First-principles data

BiSb5S9, two-dimensional crystal by WC -> electron affinity 5.21 eV
Hf3ZrSe8, sheet, +6% uniaxial strain along a shortest lattice vector, other dimensions held by PBE -> electron affinity 4.97 eV
tin(IV) sulfide, two-dimensional crystal, biaxial in-plane strain ε = +1% by HSEsol -> electron affinity 5.07 eV
BiSbSeTe2, two-dimensional crystal, biaxial in-plane strain ε = +2% by SCAN -> electron affinity 4.84 eV
PbSb2Te4, two-dimensional crystal by PBEsol -> electron affinity 4.34 eV
ordered PtS0.5Se1.5, two-dimensional crystal, biaxial in-plane strain ε = +2% by PBEsol (remark: doubtful) -> electron affinity 4.36 eV
molybdenum ditelluride, two-dimensional crystal by PBE0@PBE -> electron affinity 3.03 eV
CdPb5O6, two-dimensional crystal, +1% in-plane uniaxial strain perpendicular to the shortest lattice vector by PBEsol (remark: doubtful) -> electron affinity 2.28 eV
ordered W0.5Mo0.5O3, two-dimensional crystal by SCAN (remark: doubtful) -> electron affinity 7.57 eV
silicon phosphide, two-dimensional crystal, biaxial in-plane strain ε = +2% by LDA -> electron affinity 4.37 eV
SnGeSeTe, two-dimensional crystal, +0.8% in-plane uniaxial strain perpendicular to the shortest lattice vector by LDA (remark: doubtful) -> electron affinity 3.56 eV
Sb2S3, sheet by PW91 -> electron affinity 5.26 eV